(2×1)-reconstructed silicon (100) surface with one hydrogen atom bonded to each dimer atom, one impact of a neutral 50 eV Ar atom, perpendicular incidence, impact site 0.1 Å from the centre of the largest hollow among the top atoms, path missing Si (1.2 Å below the top) by 1.91 Å and Si (2.5 Å below the top) by 0.15 Å, slab temperature 0 K, at the time of peak projectile force by r2SCAN (remark: not checked against measurements; one trajectory, not a mean) → potential energy change ΔE$_{pot}$ from the resting slab and far-off projectile 24.33 eV